Q: What does r²SCAN+U give for Ni₁₃O₂₀ (P1̄, no. 2)?
A: The magnetic moment per atom is 0.4 Bohr magnetons per atom.

Q: What does r2SCAN give for the (211) face of Cu₁₂ZnAl₂GeS₁₆ (I4̄2m, no. 121)?
A: The γ_surf is 0.6 J m⁻².

Q: What does r2SCAN give for the (112) surface of Fe3Ni (P4/mmm)?
A: The γ_surf is 2.6 J m⁻².

Task: estimate the r²SCAN, quasi-harmonic to first order result for Ba2ScSbO6 (Fm-3m).
Answer: r2SCAN-calculated average linear thermal expansivity at room temperature 8.7 10⁻⁶/K, r²SCAN mean coefficient of linear thermal expansion (CLTE) between 300 and 1000 K 9.9 10⁻⁶/K, thermodynamic Gruneisen parameter γ_th at room temperature from the r2SCAN meta-GGA 1.62 and isochoric temperature derivative of pressure at room temperature from r2SCAN 3.90 MPa/K

Task: estimate the r2SCAN result for Ta2Ni2InGa (P-4m2).
Answer: D_calc 11.15 g/cm3, formation energy with respect to competing phases 88 meV atom⁻¹ and cohesive energy 5.31 eV/atom

Task: estimate the r2SCAN result for Si₃Te₂O₁₂ (R3̄, no. 148).
Answer: shear modulus of elasticity 54 GPa and modulus of elasticity 130 GPa

Task: estimate the r²SCANh, of the electrons alone, at long wavelengths result for Ga₂Al₆P₆S₃ (Cmc2₁, no. 36).
Answer: n_max − n_min 0.110 and refractive index 2.525

Task: estimate the TASK result for Be3Al2GeSe4 (C2).
Answer: computed min. direct gap minus E_g (TASK mGGA) 0.25 eV

Task: estimate the r²SCAN+rVV10 result for Ag₂Sn₂Te₃ (R3̄m, no. 166).
Answer: formation energy -0.2 eV/atom

Task: estimate the r2SCAN result for the (331) face of ErIrBe₄ (F4̄3m, no. 216) (remark: may be polar).
Answer: γ_surf 2.1 J m⁻²

Task: estimate the r2SCAN result for YAgCu₄O₈ (I4̄, no. 82).
Answer: mean atomic volume 11 Å3/atom

Task: estimate the PBEsol result for the (010) surface of RuIr2ZnGa2Ge2 (Pnn2).
Answer: work function 4.7 eV

Task: estimate the r2SCAN result for Cs₆Cu₂Si₂Te₇Se (Cm, no. 8).
Answer: magnetic moment per atom 0.0 Bohr magnetons per atom

Task: estimate the r2SCAN result for Mg7TiNbO6N3 (P3m1).
Answer: formation energy -2.5 eV/atom

Q: What does HSE06 give for ZnInVO₄F₂ (Pna2₁, no. 33)?
A: The computed band gap is 4.7 eV.

Q: What does HSE06 give for HgZn₂Te₃ (Imm2, no. 44)?
A: The computed minimum direct energy gap is 1.28 eV, the D_calc is 6.39 g/cm3 and the formation energy with respect to competing phases is 6 meV atom⁻¹.